ScRhAu (space group P63/mmc); DFT (r2SCAN); states at the Fermi level per eV per atom of its element (Sc 3d): 0.45; states at the Fermi level per eV per atom of its element (Rh 4d): 0.42; states at the Fermi level per eV per atom of its element (Au 5d): 0.083
Sr2Pd4Bi3 (space group Cmce); DFT (r2SCAN); states at the Fermi level per eV per atom of its element (Sr 4d): 0.20; states at the Fermi level per eV per atom of its element (Pd 4d): 0.23; states at the Fermi level per eV per atom of its element (Bi 6s): 0.044; states at the Fermi level per eV per atom of its element (Bi 6p): 0.42
La2ScPt7P3 (space group I-4m2); DFT (r2SCAN); states at the Fermi level per eV per atom of its element (La 5d): 0.38; states at the Fermi level per eV per atom of its element (La 4f): 0.049; states at the Fermi level per eV per atom of its element (Sc 3d): 0.17; states at the Fermi level per eV per atom of its element (Pt 5d): 0.28; states at the Fermi level per eV per atom of its element (P 3p): 0.25
Sr2CaPdPt8 (space group R-3m); DFT (r2SCAN); states at the Fermi level per eV per atom of its element (Sr 4d): 0.12; states at the Fermi level per eV per atom of its element (Ca 3d): 0.10; states at the Fermi level per eV per atom of its element (Pd 4d): 0.38; states at the Fermi level per eV per atom of its element (Pt 5d): 0.73
Sc6As2PSe3 (space group C2/m); DFT (r2SCAN); states at the Fermi level per eV per atom of its element (Sc 3d): 0.68; states at the Fermi level per eV per atom of its element (As 4s): 0.004; states at the Fermi level per eV per atom of its element (As 4p): 0.063; states at the Fermi level per eV per atom of its element (P 3p): 0.040; states at the Fermi level per eV per atom of its element (Se 4p): 0.067
La2Ag3ZnSn4 (space group P-4m2); DFT (r2SCAN); states at the Fermi level per eV per atom of its element (La 5d): 0.49; states at the Fermi level per eV per atom of its element (La 4f): 0.084; states at the Fermi level per eV per atom of its element (Ag 4d): 0.055; states at the Fermi level per eV per atom of its element (Zn 3d): 0.007; states at the Fermi level per eV per atom of its element (Sn 5s): 0.042; states at the Fermi level per eV per atom of its element (Sn 5p): 0.28
Y4Au3Al (space group Pmm2); DFT (r2SCAN); states at the Fermi level per eV per atom of its element (Y 4d): 0.93; states at the Fermi level per eV per atom of its element (Au 5d): 0.054; states at the Fermi level per eV per atom of its element (Al 3p): 0.66
BaPtSn2 (space group Cmcm); DFT (r2SCAN); states at the Fermi level per eV per atom of its element (Ba 5d): 0.34; states at the Fermi level per eV per atom of its element (Pt 5d): 0.21; states at the Fermi level per eV per atom of its element (Sn 5s): 0.038; states at the Fermi level per eV per atom of its element (Sn 5p): 0.37
ScZr2Cu (space group I4/mmm); DFT (r2SCAN); states at the Fermi level per eV per atom of its element (Sc 3d): 0.80; states at the Fermi level per eV per atom of its element (Zr 4d): 1.19; states at the Fermi level per eV per atom of its element (Cu 3d): 0.12
Sc6Ag5Zn (space group Immm); DFT (r2SCAN); states at the Fermi level per eV per atom of its element (Sc 3d): 0.89; states at the Fermi level per eV per atom of its element (Ag 4d): 0.063; states at the Fermi level per eV per atom of its element (Zn 3d): 0.012
Ni3O2(BO3) (space group P2/m); r2SCAN+U; states at the Fermi level per eV per atom of its element (Ni 3d): 0.23; states at the Fermi level per eV per atom of its element (B 2p): 0.006; states at the Fermi level per eV per atom of its element (O 2p): 0.32
Ca2PtBi (space group P4/mmm); r2SCAN+rVV10; states at the Fermi level per eV per atom of its element (Ca 3d): 0.18; states at the Fermi level per eV per atom of its element (Pt 5d): 0.091; states at the Fermi level per eV per atom of its element (Bi 6s): 0.029; states at the Fermi level per eV per atom of its element (Bi 6p): 0.36
Fe2RhPd2 (space group C2/m); DFT (r2SCAN); states at the Fermi level per eV per atom of its element (Fe 3d): 0.67; states at the Fermi level per eV per atom of its element (Rh 4d): 0.49; states at the Fermi level per eV per atom of its element (Pd 4d): 0.25
MgPd6As (space group P4/mmm); DFT (r2SCAN); states at the Fermi level per eV per atom of its element (Pd 4d): 0.72; states at the Fermi level per eV per atom of its element (As 4s): 0.007; states at the Fermi level per eV per atom of its element (As 4p): 0.26
Na(O2)4 (space group R-3m); DFT (r2SCAN); states at the Fermi level per eV per atom of its element (O 2p): 0.044
AgBiMgTe3 (space group P21/m); r2SCAN+rVV10; states at the Fermi level per eV per atom of its element (Ag 4d): 0.011; states at the Fermi level per eV per atom of its element (Bi 6s): 0.00; states at the Fermi level per eV per atom of its element (Bi 6p): 0.009; states at the Fermi level per eV per atom of its element (Te 5s): 0.00; states at the Fermi level per eV per atom of its element (Te 5p): 0.014